First-principles data

rVV10 predicts that Ni2CuSn (P4/mmm) has a density of states within about 0.4 eV of the Fermi energy of 0.506 states/eV per atom.
vdW-DF predicts that Hf3Nb5Ru4 (I4/mmm) (-1% uniaxial strain along [001]) has a density of states within about 0.4 eV of the Fermi energy of 0.838 states/eV per atom.
SCAN+rVV10 gives tetragonal HfTa2Nb3C6 (P4mm, No. 99) a density of states within about 0.4 eV of the Fermi energy of 0.324 states/eV per atom.
GAM gives tetragonal RuCd2 (I4/mcm, No. 140) (in the RuSn2 lattice) a density of states within about 0.4 eV of the Fermi energy of 0.869 states/eV per atom.
r2SCAN predicts that tetragonal Mn2Au3Cu (P4/mmm, No. 123) has a density of states within about 0.4 eV of the Fermi energy of 0.400 states/eV per atom, a maximum zone-centre vibrational frequency of the computational cell of 198.6 cm-1 and a largest on-site spin moment of 4.295 Bohr magnetons.
MS1 gives ZrTiGe (P4/nmm) a density of states within about 0.4 eV of the Fermi energy of 0.796 states/eV per atom.
HSE06 predicts that tetragonal Hf4SnPbAs6 (I-42m, No. 121) (under biaxial strain of +1.6% in the (100) plane) (remark: doubtful) has a density of states within about 0.4 eV of the Fermi energy of 0.357 states/eV per atom and an E_strain of 8.149 meV per atom.
HSE06 predicts that tetragonal MgHf2In3 (P4/mmm, No. 123) has a density of states within about 0.4 eV of the Fermi energy of 0.392 states/eV per atom.
LAK predicts that C2GeSi5 (Pmm2) has a density of states within about 0.4 eV of the Fermi energy of 0.032 states/eV per atom.
HSE06 gives orthorhombic Sc3Se2S (Cmcm, No. 63) a density of states within about 0.4 eV of the Fermi energy of 0.436 states/eV per atom, a maximum zone-centre vibrational frequency of the computational cell of 298.9 cm-1 and a mixing energy relative to ScS and ScSe in the P63/mmc structure of 8.213 meV per atom.
HISS gives C16 Zr2Ni (I4/mcm) a density of states within about 0.4 eV of the Fermi energy of 0.663 states/eV per atom.
HSE06 predicts that rhombohedral ordered Ge0.5Si5.5C (R3m, No. 160) has a density of states within about 0.4 eV of the Fermi energy of 0.036 states/eV per atom.
MS-B86bl gives SrCu3Ag2 (Imm2) a density of states within about 0.4 eV of the Fermi energy of 0.397 states/eV per atom and a mixing energy relative to SrAg5 and SrCu5 in the F-43m structure of 51.14 meV per atom.
vdW-DF2 predicts that orthorhombic ordered Ba0.25Sr0.75PtNi (Pmm2, No. 25) has a density of states within about 0.4 eV of the Fermi energy of 0.793 states/eV per atom and a mixing energy relative to SrPtNi and BaPtNi in the Imma structure of 6.813 meV per atom.
r2SCAN gives orthorhombic Ti2NbNi (Cmmm, No. 65) a density of states within about 0.4 eV of the Fermi energy of 1.103 states/eV per atom.
rVV10 gives orthorhombic AgMg4Zn (Cmmm, No. 65) a density of states within about 0.4 eV of the Fermi energy of 0.346 states/eV per atom.
LDA gives VIr3 (Pm-3m) a density of states within about 0.4 eV of the Fermi energy of 0.683 states/eV per atom.
r2SCAN+SOC gives monoclinic Pt2InF8 (C2/m, No. 12) (under biaxial strain of +2% in the (010) plane) a density of states within about 0.4 eV of the Fermi energy of 0.216 states/eV per atom.
PBEsol predicts that orthorhombic CaLaIrRuSn2 (Pmm2, No. 25) has a density of states within about 0.4 eV of the Fermi energy of 0.595 states/eV per atom, a maximum zone-centre vibrational frequency of the computational cell of 211.5 cm-1 and a mixing energy relative to CaLaRu2Sn2 and CaLaIr2Sn2 in the P4mm structure of -8.775 meV per atom.
HSE06 predicts that orthorhombic ordered BaSrZn0.5Cd0.5 (Amm2, No. 38) has a density of states within about 0.4 eV of the Fermi energy of 0.835 states/eV per atom, a Hill shear modulus of 11.02 GPa, a Hill-averaged Young's modulus of 26.70 GPa, a maximum zone-centre vibrational frequency of the computational cell of 102.9 cm-1, a mixing energy relative to Ba4ZnCd and Sr4ZnCd in the Cmmm structure of -0.568 meV per atom and a ν_VRH of 0.211.
PBEsol gives Zr3V3C5N (P4/mmm) a density of states within about 0.4 eV of the Fermi energy of 0.531 states/eV per atom and a largest on-site spin moment of 0.238 Bohr magnetons.
PBEsol gives B2 cobalt monoaluminide a density of states within about 0.4 eV of the Fermi energy of 0.503 states/eV per atom.
AM05 predicts that tetragonal SrRhCoAs2 (I-4m2, No. 119) has a density of states within about 0.4 eV of the Fermi energy of 0.765 states/eV per atom.
r2SCAN gives L12 HfIr3 a density of states within about 0.4 eV of the Fermi energy of 0.704 states/eV per atom and a maximum zone-centre vibrational frequency of the computational cell of 203.1 cm-1.
HSE06 gives trigonal Hf2TiPt9 (P-3m1, No. 164) (under biaxial strain of -1.5% in the (0001) plane) a density of states within about 0.4 eV of the Fermi energy of 0.279 states/eV per atom, an E_strain of 11.45 meV per atom and a mean biaxial stress (tension positive) of -8.144 GPa.
HSE06 predicts that monoclinic BaSrAu (P2/m, No. 10) has a density of states within about 0.4 eV of the Fermi energy of 0.748 states/eV per atom and a maximum zone-centre vibrational frequency of the computational cell of 101.7 cm-1.
HSE03+SOC predicts that Hf2ZrTi3N6 (C2/m) (-1.6% uniaxial strain along [100]) has a density of states within about 0.4 eV of the Fermi energy of 0.328 states/eV per atom, an E_strain of 3.388 meV per atom and a uniaxial normal stress (compression negative) of -6.744 GPa.
r2SCAN gives monoclinic Ti2Ta5W (C2, No. 5) a density of states within about 0.4 eV of the Fermi energy of 1.238 states/eV per atom, a Hill shear modulus of 62.85 GPa, a Hill-averaged Young's modulus of 169.5 GPa, a maximum zone-centre vibrational frequency of the computational cell of 236.1 cm-1, a mixing energy relative to TiW3 and TiTa3 in the Immm structure of -16.67 meV per atom and a ν_VRH of 0.348.
vdW-DF-cx predicts that SrCo3AlGa (P63/mmc) has a density of states within about 0.4 eV of the Fermi energy of 1.208 states/eV per atom, a near-EF spin polarization of -51.31 % and a largest on-site spin moment of 0.694 Bohr magnetons.
PBEsol predicts that monoclinic HfTaVC2 (C2, No. 5) (remark: doubtful: it relaxed to a cell whose proportions differ from the given one's by over 8%) has a density of states within about 0.4 eV of the Fermi energy of 0.362 states/eV per atom, a maximum zone-centre vibrational frequency of the computational cell of 829.2 cm-1 and a mixing energy relative to HfV2C2 and HfTa2C2 in the Immm structure of 38.31 meV per atom.
r2SCAN gives rhombohedral TiIr3 (R-3m, No. 166) a density of states within about 0.4 eV of the Fermi energy of 0.692 states/eV per atom, a Hill shear modulus of 181.5 GPa, a Hill-averaged Young's modulus of 458.3 GPa, an elastic stiffness c11 of 610.0 GPa, an elastic stiffness c12 of 201.6 GPa and an elastic stiffness c13 of 154.2 GPa.
mBEEF gives Mn2Fe4Al3In3 (I4/mmm) a density of states within about 0.4 eV of the Fermi energy of 0.555 states/eV per atom, a near-EF spin polarization of -46.22 % and a largest on-site spin moment of 3.442 Bohr magnetons.